{"formula": "Cu(111) with adsorbed NO and no other surface species or termination layer", "case": "non-dissociative adsorption, θ = 1.14 nm⁻²", "xc": "vdW-DF2", "remark": "the same calculation in r2SCAN+rVV10 missed its lab check", "adsorption energy E_ads (negative = exothermic) [eV]": -0.75}
{"formula": "bare Ru(0001) surface", "case": "reaction Ru(tmm)(CO)3 → Ru(tmm)(CO)2* + CO* (Ru(tmm)(CO)3 = tricarbonyl(trimethylenemethane)ruthenium) at a full inhibitor layer of (dimethylamino)trimethylsilane (bound by SiMe3(NMe2) → SiC5H14N* + ½ H2; 1.9 per nm²), supercell area of 1.57 nm²", "xc": "rev-vdW-DF2//r²SCAN+rVV10", "remark": "not checked against measurements; the inhibitors move aside, over an unknown barrier; the top may be a constrained point on the way into the layer", "apparent barrier (transition state vs. separated reactants) [eV]": 0.97, "ΔE_TS, inhibited minus uninhibited surface, each at its best site [eV]": 4.31}
{"formula": "Al in place of Hf paired with a vacancy of O at the 180° domain wall on (010) in polar orthorhombic (Pca21) Hf0.5Zr0.5O2", "case": "with the tetragonal pattern kept and the polar layers in register, cations ordered in planes that alternate along c, charge +1, defect at (0, 0, 0) and (-0.25, -0.25, 0.25) of the non-polar parent's cell, 3-fold O site, one defect per 53 Å² of wall, wall moving with oxygen staying in its cation tetrahedron", "xc": "HSE06 on r²SCAN+rVV10 geometries", "remark": "not checked against measurements", "domain-wall motion barrier without the defect, for the same wall area [eV]": 0.145}
{"formula": "bare (101̄0) face of hexagonal wurtzite ZnO", "case": "top Zn atom (originally bonded to 3 O) carrying 1 hfac (the surface has 1 H on its O atoms), cell area 1.34 nm²", "xc": "r²SCAN+rVV10", "Bader charge of the Zn atom [e]": 1.37, "total Bader charge on the ligands [e]": -0.81, "Δz of the Zn atom (positive outward) [Å]": 0.41, "shortest Zn–surface bond length [Å]": 1.93, "number of bonds still linking the Zn atom to the surface": 3}